HSE06 ΔSCF on r²SCAN+rVV10 geometries predicts that a Si atom (bonded to 2 H and 2 Cl) of intact adsorbed SiH2Cl2 on bare amorphous Al2O3 (coverage 0.90 per nm²) (remark: not checked against measurements; one small patch, and a learned potential made the glass; at best metastable, as a reacted form is lower) has a Si 2p3/2 XPS chemical shift vs. Si bonded to 2 H and 2 Cl in SiH2Cl2 vapor of -0.01 eV.

a collision-limit estimate on CCSD(T)//PBE0-D3(BJ) with Lindemann falloff gives the gas-phase reaction RhI3 → RhI2 + I (remark: not checked against measurements; a large T1 diagnostic; the program warned about an electronic state; a ground state's spin is unsure; the products need a change of spin) a log10 of the upper limit to the rate constant in s⁻¹ at 300 °C in 100 Pa of N2 of -4.5.

ωB97M-V/SMD//B3LYP-D4 gives Zn–O bond scission in Zn(OH)(H2O)2–OGa(OH)2(H2O) by the HF2⁻ ion in water (cluster model of In-, Ga-, Zn- or Sn-based oxides like IGZO or ITO) (explicit solvation by 3 further H2O, 1 mol dm⁻³ etchant, mechanism in which the metal first coordinates the new ligand) (remark: this method missed its lab check; the change with temperature is unreliable; another path, with a much lower barrier, may be taken instead; rough, as its top isn't a saddle; the metal has fewer neighbors than in many solids, so may react far more easily than its film; the metal may hold too few waters; ωB97M-V's barriers on metals are below measured ones; forms with a further bridge, which can be much lower, were left out) an activation free energy at 80 °C (largest rise from the reactants or any earlier minimum) of 26.4 kJ/mol and a log10 of the Eyring rate constant per bond (s⁻¹) at 80 °C and 1 M etchant of 9.0.

ωB97M-V/SMD//B3LYP-D4 gives the splitting of the silicon–bromine bond of Si(SiH3)3–Br (a cluster mimicking silicon etched with a halogen) by HF2⁻ in water (1 M etchant, no further explicit water, associative path) (remark: this method missed its lab check; no saddle was found, so a constrained structure stands in for it; with so few waters the separated reactants lie too high, so the etchant seems too reactive) a free energy of TS1 (Si–F formation with H transfer) relative to the isolated reactants at 25 °C of 20.9 kJ/mol and a ΔG of TS2 vs. separated reactants (Si–Br cleavage, 25 °C) of -32.6 kJ/mol.